Computed values

We ran ωB97M-V/SMD//B3LYP-D4 on the Si(OSiH₃)F₂-OSiH₃ cluster model of SiO₂ at the second transition state of silicon–oxygen bond scission by HF₂⁻ in aqueous medium (no further explicit waters, etchant at 1 mol/L, associative path; at this point: Si-F forms and H transfer) and found that its WBI of the Si–O bond to the leaving group is 0.65, its IAO net charge q(Si) of the central atom is 1.98 e, its IAO charge q(O) of the leaving atom is -1.03 e and its Wiberg bond index (WBI) for the incipient Si–F bond is 0.21.
When one impact of a neutral 35 eV Ar atom on GaN(0001) covered with ¾ Cl per top-layer Ga (perpendicular incidence, path 1.42 Å from Cl lying 1.8 Å above the top and 0.16 Å from Ga lying 0.1 Å below the top, slab temperature 0 K, at the time of largest force on the projectile) is calculated with r2SCAN molecular dynamics (remark: one trajectory, not a mean), the force felt by the impacting particle is 27.2 eV/Å, the projectile distance to the closest gallium atom is 1.65 Å and the projectile depth coordinate measured from the host's highest atom (positive into the solid) is -1.13 Å.
We ran harmonic transition-state theory on r2SCAN+rVV10//rev-vdW-DF2 on the reaction CoCp(CO)2* → Co(cyclo[CCHCHCHCH])(CO)2* + H* on Si-terminated CoSi2(111) precovered with 3.4 (Cp) per nm² (1.49 nm² cell) (remark: the same calculation in rev-vdW-DF2 missed its lab check on clean surfaces' barriers; the barrier may be far too high, as the path may not begin at the reactant's lowest pose; the surface itself rearranges; the layer rearranges into a higher form than its reference, and a lower one may exist; the search may have missed a lower arrangement of the layer; may be too fast, as any rise to the separated fragments isn't counted) and found that its log10(k_f/s⁻¹) at 200 °C is -7.9, its log10(k_f/s⁻¹) at 300 °C is -4.9, its log10(k_f/s⁻¹) at 400 °C is -2.7 and its log₁₀ of the reaction probability per gas-surface collision at 300 °C, without blocking by the layer is -15.7.
When an O atom (neighbours Ga at 1.82 Å (which has 4 O), Ga at 1.84 Å (5 O), Ga at 2.31 Å (5 O); 3.41 Å from the defect) at an O vacancy holding one H (charge +1; as H on metal; the missing O was bonded to 3 Ga; nearest metals Ga at 1.6 Å, Ga at 1.9 Å, Ga at 2.3 Å, Ga at 3.2 Å and Ga at 3.6 Å) in amorphous gallium zinc oxide with an atomic Ga:Zn ratio of 5:1 is calculated with HSE06 on r2SCAN geometries (remark: such values missed their lab check; a learned potential made the glass; includes a lasting rearrangement of the glass), the C_Q(¹⁷O) is 5.71 MHz and the asymmetry parameter of the nuclear quadrupole interaction is 0.46.
We ran transition-state theory on r2SCAN+rVV10 on the reaction Si-Si + HCl → Si-Cl + H-Si of one molecule with one Si-Si bond in hydrogenated a-Si containing 10 atomic percent hydrogen (represented by H₁₂Si₁₀₈) (local geometry of one bond chosen for a low-lying saddle point: length 2.29 Å, target Si attached to 4 Si, departing Si attached to 4 Si at 62°, 111° and 138° relative to the bond) (remark: not checked against measurements; a learned potential made the glass; some cells of the glass have a lower form; may be several orders of magnitude too high; the attacked bond doesn't fully break; no tunnelling or back reaction) and found that its lg r at 25 °C (reaction frequency r per bond in s⁻¹, gas uptake equilibrated at 1 bar) is 7.7.
When a Zn atom (bonded to 5 O at 2.01 to 2.18 Å) in amorphous gallium zinc oxide with an atomic Ga:Zn ratio of 1:5 (quenched structure 4, no defects) is calculated with r2SCAN with semicore states (remark: such values missed their lab check; a learned potential made the glass), the ⁶⁷Zn C_Q is 15.0 MHz.
When the first intermediate in the aqueous cleavage of the Si-O bond of Si(OSi(OH)3)2(OH)-OSi(OH)3 (a cluster model of SiO2) by water (helped by H3PO4) (3 further explicit waters, etchant at 1 mol/L, associative path; at this point: adduct) is calculated with B3LYP-D4/C-PCM, the Si–O distance to the leaving group is 1.752 Å.
When Cr on B's site in BN in F-43m (charge 0, spin 3/2, about C2v symmetry, nucleus: N with 4 B at 1.53 to 1.57 Å, 3.99 Å from the atom with the most spin, mean of 2 alike) is calculated with r2SCAN on HSE06 geometries, the ¹⁴N quadrupole coupling constant e²qQ/h is -0.57 MHz and the Voronoi spin population of the atom is 0.011 electrons.
When an O atom (bonded to 2 Ga and 1 Zn; 4.00 Å from the defect) at an O vacancy (charge 0; the missing O was bonded to 1 In, 1 Ga and 1 Zn; nearest metals Ga at 1.5 Å, In at 1.6 Å, Zn at 2.2 Å, Ga at 3.3 Å and Ga at 3.6 Å) in non-crystalline In–Ga–Zn oxide with [In]:[Ga]:[Zn] = 1:4:1 is calculated with r2SCAN (remark: such values missed their lab check; a learned potential made the glass), the C_Q(¹⁷O) is 4.39 MHz and the asymmetry parameter of the nuclear quadrupole interaction is 0.89.
We ran RPBE on rescaled rev-vdW-DF2 geometries on upward diffusion of subsurface fluorine at the Co/Si-terminated (100) facet of CoSi (4 F adatoms per cell (5.1 nm⁻²), the most weakly bound one resurfacing from its preferred site at most 2.15 Å deep to its preferred surface site while the rest remain adsorbed) (remark: not checked against measurements; the saddle leads to a state with another adatom moved) and found that its overall classical barrier height (ZPE excluded) is 0.05 eV.
We ran optB88-vdW//rev-vdW-DF2 on H–I bond scission in adsorbed HI to give adatoms on chlorine-precovered Rh(111) (7.0 Cl atoms/nm²) (slab cell with a surface area of 1.01 nm²) (remark: not checked against measurements; an adsorbed state may be short-lived) and found that its surface reaction energy ΔE, each adsorbate in its own cell is -0.85 eV.
When the reaction Hf(NH2)3* + F* → Hf vacancy + HfF(NH2)3(g) at a top Hf atom (originally bonded to 6 F) on HfF₄(100) (1.52 nm² slab cell) is calculated with RPBE//r2SCAN+rVV10 (remark: not checked against measurements), the desorption energy of the volatile etch product is 1.61 eV.
When a C atom (in C2H5Zn; bonded to 3 H and C) of the adsorbed product of the step N-H* + ZnEt2 → N-ZnEt* + C2H6 on AlN(10-10) with one NH₂ adsorbed at each top-layer Al site and one H at each top-layer N site (coverage 1.08 × 10¹⁴ cm⁻²) is calculated with HSE06 ΔSCF on r2SCAN+rVV10 geometries (remark: its lab check passed, but had no case like this; the product may have lower forms), the C 1s BE (vs. E_vac of the adsorbate-free surface, one-point calibration to experiment) is 289.18 eV.
When OH-covered m-ZrO₂(001) with 7.5 nm⁻² bridge-bonded OH, after one-for-one F-for-OH exchange of 3.7 OH nm⁻² (1.07 nm² slab cell) is calculated with r2SCAN+rVV10, the mean Bader charge per added fluorine atom bonded to 2 Zr is -0.77 e and the ⟨d(F–Zr)⟩ for added F bonded to 2 Zr is 2.146 Å.
When Sn at the Rh(111)/TiN(111) coincidence interface with Ti-terminated TiN (A = 1.00 nm² per solute, coincidence lattice of 16:13 surface meshes, azimuthal rotation 13.9°, TiN strained by -0.4% and -0.4%) is calculated with r2SCAN (remark: not checked against measurements; an idealized interface, with no sites tried inside the TiN), the E_seg at the most favorable segregation site, relative to a substitutional site in bulk Rh (negative if bound) is -0.20 eV.
When Cu(dmap)2 adsorbed on Al-terminated θ-CuAl2(001) precovered with 10.9 O per nm² (1.83 nm² cell, dmap: 1-dimethylamino-2-propoxide) is calculated with r2SCAN+rVV10//rev-vdW-DF2 (remark: the same calculation in rev-vdW-DF2 missed its lab check on clean surfaces; the surface itself rearranges; the layer rearranges into a higher form than its reference, and a lower one may exist; an adsorbed state may be short-lived; it may split as it lands; the layer has a lower arrangement that the search missed), the adsorption energy (negative values indicate binding) is -3.88 eV.